{"compound": "In2Ir2NiFeTi2", "space_group": "P-4m2", "method": "DFT-r2SCAN", "plasma frequency [eV]": 3.40, "rms Fermi velocity [×10⁵ m/s]": 3.75, "resistivity times mean free path [×10⁻¹⁶ Ω m²]": 16.7, "lowest plasma frequency [eV]": 3.35, "highest plasma frequency [eV]": 3.51, "resistivity times mean free path along best axis [×10⁻¹⁶ Ω m²]": 16.1}
{"compound": "SnTaHfC", "space_group": "P-3m1", "method": "DFT-r2SCAN", "plasma frequency [eV]": 4.81, "rms Fermi velocity [×10⁵ m/s]": 6.69, "resistivity times mean free path [×10⁻¹⁶ Ω m²]": 15.3, "lowest plasma frequency [eV]": 2.44, "highest plasma frequency [eV]": 5.63, "resistivity times mean free path along best axis [×10⁻¹⁶ Ω m²]": 11.4}
{"compound": "InZnCoLa2", "space_group": "P4/mmm", "method": "DFT-r2SCAN", "plasma frequency [eV]": 3.89, "rms Fermi velocity [×10⁵ m/s]": 4.90, "resistivity times mean free path [×10⁻¹⁶ Ω m²]": 17.5, "lowest plasma frequency [eV]": 3.68, "highest plasma frequency [eV]": 3.99, "resistivity times mean free path along best axis [×10⁻¹⁶ Ω m²]": 16.8}
{"compound": "K3Pt2S4", "space_group": "Cmcm", "method": "r2SCAN+rVV10", "plasma frequency [eV]": 1.08, "rms Fermi velocity [×10⁵ m/s]": 1.74, "resistivity times mean free path [×10⁻¹⁶ Ω m²]": 91.2, "lowest plasma frequency [eV]": 0.27, "highest plasma frequency [eV]": 1.77, "resistivity times mean free path along best axis [×10⁻¹⁶ Ω m²]": 39.5}
{"compound": "AmCuCsS3", "space_group": "Cmcm", "method": "r2SCAN+rVV10", "plasma frequency [eV]": 1.56, "rms Fermi velocity [×10⁵ m/s]": 2.44, "resistivity times mean free path [×10⁻¹⁶ Ω m²]": 54.4, "lowest plasma frequency [eV]": 0.24, "highest plasma frequency [eV]": 2.08, "resistivity times mean free path along best axis [×10⁻¹⁶ Ω m²]": 32.1}
{"compound": "CrMn2Se3S", "space_group": "Cm", "method": "DFT-r2SCAN", "plasma frequency [eV]": 1.69, "rms Fermi velocity [×10⁵ m/s]": 2.93, "resistivity times mean free path [×10⁻¹⁶ Ω m²]": 53.1, "lowest plasma frequency [eV]": 1.48, "highest plasma frequency [eV]": 1.78, "resistivity times mean free path along best axis [×10⁻¹⁶ Ω m²]": 46.3}
{"compound": "Nb5SrO8", "space_group": "P4/m", "method": "DFT-r2SCAN", "plasma frequency [eV]": 2.37, "rms Fermi velocity [×10⁵ m/s]": 4.66, "resistivity times mean free path [×10⁻¹⁶ Ω m²]": 42.1, "lowest plasma frequency [eV]": 2.17, "highest plasma frequency [eV]": 2.73, "resistivity times mean free path along best axis [×10⁻¹⁶ Ω m²]": 36.9}
{"compound": "MnCr2V2", "space_group": "Cmcm", "method": "DFT-r2SCAN", "plasma frequency [eV]": 3.67, "rms Fermi velocity [×10⁵ m/s]": 3.64, "resistivity times mean free path [×10⁻¹⁶ Ω m²]": 14.7, "lowest plasma frequency [eV]": 1.83, "highest plasma frequency [eV]": 4.68, "resistivity times mean free path along best axis [×10⁻¹⁶ Ω m²]": 9.02}